Computed values

compound, space group, case, method, remark, result
Sc3Ni4Ge4, Immm, "r2SCAN structure, axes a < b < c", DFT-HSE06, -, G/A (ballistic) across (001) 0.231 ×10¹⁵ S/m²; G/A (ballistic) across (100) 0.342 ×10¹⁵ S/m²; G/A (ballistic) across (010) 0.231 ×10¹⁵ S/m²; G/A (ballistic) across (110) 0.321 ×10¹⁵ S/m²; G/A (ballistic) across (101) 0.336 ×10¹⁵ S/m²; G/A (ballistic) across (011) 0.236 ×10¹⁵ S/m²
CaZnSn, P63mc, r2SCAN structure, DFT-PBEsol, -, G/A (ballistic) across (0001) 0.0769 ×10¹⁵ S/m²; G/A (ballistic) across (10-10) 0.120 ×10¹⁵ S/m²; G/A (ballistic) across (11-20) 0.121 ×10¹⁵ S/m²; G/A (ballistic) across (10-11) 0.113 ×10¹⁵ S/m²
Nb5Pd4P4, I4/m, r2SCAN structure, DFT-PBEsol, -, G/A (ballistic) across (001) 0.352 ×10¹⁵ S/m²; G/A (ballistic) across (100) 0.322 ×10¹⁵ S/m²; G/A (ballistic) across (110) 0.323 ×10¹⁵ S/m²; G/A (ballistic) across (101) 0.348 ×10¹⁵ S/m²; G/A (ballistic) across (111) 0.342 ×10¹⁵ S/m²
CaCu2Ge2, I4/mmm, r2SCAN structure, LAK, -, G/A (ballistic) across (001) 0.676 ×10¹⁵ S/m²; G/A (ballistic) across (100) 0.541 ×10¹⁵ S/m²; G/A (ballistic) across (110) 0.542 ×10¹⁵ S/m²; G/A (ballistic) across (101) 0.571 ×10¹⁵ S/m²; G/A (ballistic) across (111) 0.556 ×10¹⁵ S/m²
C54 TiGe2, Fddd, "r2SCAN structure, axes a < b < c", LAK, -, G/A (ballistic) across (001) 0.474 ×10¹⁵ S/m²; G/A (ballistic) across (100) 0.580 ×10¹⁵ S/m²; G/A (ballistic) across (010) 0.503 ×10¹⁵ S/m²; G/A (ballistic) across (110) 0.560 ×10¹⁵ S/m²; G/A (ballistic) across (101) 0.550 ×10¹⁵ S/m²; G/A (ballistic) across (011) 0.531 ×10¹⁵ S/m²
CaGaGe, P63/mmc, r2SCAN structure, LAK, -, G/A (ballistic) across (0001) 0.203 ×10¹⁵ S/m²; G/A (ballistic) across (10-10) 0.118 ×10¹⁵ S/m²; G/A (ballistic) across (11-20) 0.113 ×10¹⁵ S/m²; G/A (ballistic) across (10-11) 0.125 ×10¹⁵ S/m²
Pd5TlAs, P4/mmm, r2SCAN structure, DFT-HSE06, -, G/A (ballistic) across (001) 0.242 ×10¹⁵ S/m²; G/A (ballistic) across (100) 0.190 ×10¹⁵ S/m²; G/A (ballistic) across (110) 0.203 ×10¹⁵ S/m²; G/A (ballistic) across (101) 0.203 ×10¹⁵ S/m²; G/A (ballistic) across (111) 0.204 ×10¹⁵ S/m²
LaPd, Cmcm, "r2SCAN structure, axes a < c < b", DFT-PBEsol, -, G/A (ballistic) across (001) 0.714 ×10¹⁵ S/m²; G/A (ballistic) across (100) 0.539 ×10¹⁵ S/m²; G/A (ballistic) across (010) 0.495 ×10¹⁵ S/m²; G/A (ballistic) across (110) 0.551 ×10¹⁵ S/m²; G/A (ballistic) across (101) 0.661 ×10¹⁵ S/m²; G/A (ballistic) across (011) 0.680 ×10¹⁵ S/m²
A15 V3Ir, Pm-3n, r2SCAN structure, DFT-HSE06, -, G/A (ballistic) across (001) 0.459 ×10¹⁵ S/m²; G/A (ballistic) across (110) 0.471 ×10¹⁵ S/m²; G/A (ballistic) across (111) 0.485 ×10¹⁵ S/m²
FeSi-type AuBe, -, r2SCAN structure, DFT-HSE06, -, G/A (ballistic) across (001) 0.534 ×10¹⁵ S/m²; G/A (ballistic) across (110) 0.534 ×10¹⁵ S/m²; G/A (ballistic) across (111) 0.546 ×10¹⁵ S/m²
L12 LaSn3, Pm-3m, -, TASK, not checked against measurements; the lattice has imaginary phonons at 295 K in one or more functionals, G/A (ballistic) across (001) 0.796 ×10¹⁵ S/m²; G/A (ballistic) across (110) 0.776 ×10¹⁵ S/m²; G/A (ballistic) across (111) 0.771 ×10¹⁵ S/m²; orientation-averaged ballistic conductance per unit area 0.787 ×10¹⁵ S/m²
TaMo2B2, P4/mbm, r2SCAN structure, DFT-PBEsol, -, G/A (ballistic) across (001) 0.700 ×10¹⁵ S/m²; G/A (ballistic) across (100) 0.772 ×10¹⁵ S/m²; G/A (ballistic) across (110) 0.733 ×10¹⁵ S/m²; G/A (ballistic) across (101) 0.718 ×10¹⁵ S/m²; G/A (ballistic) across (111) 0.734 ×10¹⁵ S/m²
AlB2-type TiB2, P6/mmm, r2SCAN structure, DFT-HSE06, -, G/A (ballistic) across (0001) 0.303 ×10¹⁵ S/m²; G/A (ballistic) across (10-10) 0.357 ×10¹⁵ S/m²; G/A (ballistic) across (11-20) 0.358 ×10¹⁵ S/m²; G/A (ballistic) across (10-11) 0.341 ×10¹⁵ S/m²
Y5Pt3, P63/mcm, r2SCAN structure, DFT-PBEsol, -, G/A (ballistic) across (0001) 0.483 ×10¹⁵ S/m²; G/A (ballistic) across (10-10) 0.281 ×10¹⁵ S/m²; G/A (ballistic) across (11-20) 0.280 ×10¹⁵ S/m²; G/A (ballistic) across (10-11) 0.418 ×10¹⁵ S/m²
MoSn2, P6222, r2SCAN structure, DFT-r2SCAN, -, G/A (ballistic) across (0001) 0.132 ×10¹⁵ S/m²; G/A (ballistic) across (10-10) 0.285 ×10¹⁵ S/m²; G/A (ballistic) across (11-20) 0.286 ×10¹⁵ S/m²; G/A (ballistic) across (10-11) 0.277 ×10¹⁵ S/m²
Ti6Ge5, Ibam, "r2SCAN structure, axes c < a < b", r²SCAN + spin-orbit coupling, -, G/A (ballistic) across (111) 0.403 ×10¹⁵ S/m²